First-principles data

GAM predicts that orthorhombic Nb3Mo5 (Cmmm) has a volume of 16.6 Å³ per atom.